Simulation summary

When (H3O)NO3 in R3 is calculated with HSE06 hybrid DFT, the calculated smallest direct band-gap energy Eg,dir is 5.92 eV.

We ran r2SCAN meta-GGA on SrNiSn2 in Cmcm and found that its E_form is -0.5 eV per atom.

When CsBrClF in Cm is calculated with DD-r2SCANH with spin-orbit coupling, the calculated energy gap is 6.0 eV.

We ran HSE06 hybrid DFT on SrAlSiH in P3m1 and found that its calculated smallest direct band-gap energy Eg,dir is 1.74 eV, its mass per unit volume is 3.14 g cm⁻³ and its formation energy ΔEcp relative to the most competing phases is -55 meV per atom.

When Hg2TaOF5 in P-1 is calculated with r2SCAN+D4, the mass per unit volume is 7.54 g cm⁻³ and the formation energy ΔEcp relative to the most competing phases is -30 meV per atom.

We ran r2SCAN meta-GGA on Li4AgCl5 in I4/mmm (temperature: 300, carriers: electrons, doping: 19) and found that its high-frequency dielectric constant used as input to AMSET is 3.2.

We ran r2SCAN meta-GGA on MoH in P63/mmc and found that its logarithmically averaged phonon energy ħω_log is 23.8 meV, its r2SCAN London penetration depth λL in the clean limit is 50 nm, its clean-limit coherence length (r2SCAN) is 132 nm, its spread of SC gap Δ(k) over the FS, r2SCAN is 30 % and its λ⟨ω²⟩ (r2SCAN) is 915 meV².

When Ce3Nd2O9 in I-4m2 is calculated with Boltzmann equation in r2SCAN, the fractional contribution of intermode tunnelling to κph at T = 300 K from the phonon Boltzmann equation in r2SCAN is 9 %, the isotropic average of the lattice thermal conductivity at 300 K at the r2SCAN level is 6.08 W/(m·K), the lattice thermal conductivity anisotropy ratio κ_max/κ_min at 300 K (BTE, r2SCAN) is 1.92, the lowest principal lattice thermal conductivity at 300 K from the phonon Boltzmann equation with r2SCAN force constants is 3.76 W/(m·K) and the mean relative phonon linewidth at 300 K (r2SCAN) is 2.6 %.

We ran HSE06 hybrid DFT on KLaO2 in P4/nmm and found that its net spin moment is 0.0 μB per atom.

When LiZn2BO4 in Pmn21 is calculated with r2SCAN meta-GGA, the cell volume per atom is 9 Å³/atom.

When KBiP2Se6 in P21 is calculated with r2SCAN+rVV10, the static dielectric constant is 20.

When Pt2TiGa in P63/mmc is calculated with r2SCAN+rVV10, the cell volume per atom is 16 Å³/atom.

When TlBa2I5 in I4/mcm is calculated with r2SCAN+rVV10, the E_form is -1.7 eV per atom.

When cotunnite-type ZrO2 in Pnma is calculated with r2SCAN meta-GGA, the net spin moment is 0.0 μB per atom.

We ran the Wannier-Mott model (on r2SCAN's masses and permittivity) on spinel ZnAl2Se4 and found that its exciton Bohr radius (Wannier-Mott model) is 35.8 Å and its Eb (Wannier-Mott) is 0.029 eV.

We ran r2SCAN meta-GGA on BaHI in P4/nmm and found that its ε_elec from r2SCAN is 4.15.

When Y2MgRuCl in P4/nmm (non-spin-polarized) is calculated with r2SCAN+rVV10, the mass per unit volume is 4.93 g cm⁻³, the E_coh is 4.56 eV per atom and the DOS at EF is 0.499 per eV per atom.

We ran DFT-LDA on NaMgRhH6 in F-43m and found that its cell volume per atom is 8 Å³/atom.

When Mg2InB3 in P-3m1 is calculated with r2SCAN meta-GGA, the cell volume per atom is 13 Å³/atom.

When TlYTe2 in R-3m is calculated with r2SCAN meta-GGA, the E_form is -1.3 eV per atom.

When Si3H6S in P1 is calculated with r2SCAN+rVV10, the calculated energy gap is 2.6 eV.

When Pt4SnB2 in I4/mcm is calculated with r2SCAN meta-GGA, the mass per unit volume is 14.44 g cm⁻³, the formation energy ΔEcp relative to the most competing phases is 145 meV per atom, the E_coh is 5.69 eV per atom and the DOS at EF is 0.42 per eV per atom.

We ran optB88-vdW on GeBrCl in Pmn21 and found that its E_form is -0.8 eV per atom.

We ran r2SCAN, for the best-conducting or the mean polarisation on SrPt2Ge2 in I4/mmm and found that its lowest plasmon excitation energy (polarization-averaged or polarized along the best-conducting direction) is 14.32 eV.